Computed values

[DFT (r2SCAN)] Mo2MnB3 (No. 63): compression modulus = 275 GPa